- orthorhombic ordered Na0.75Li0.25S (C222): optB88-vdW energy of mixing ΔE_mix (reference states: LiS and NaS, both in space group I4/mmm) 10.08 meV atom⁻¹
- orthorhombic ordered Na0.25Li0.75S (C222): MACE-MPA-0 (machine-learned potential) (remark: doubtful: the cell and its end members may not have kept one structure) energy of mixing ΔE_mix (reference states: LiS and NaS, both in space group I4/mmm) 15.75 meV atom⁻¹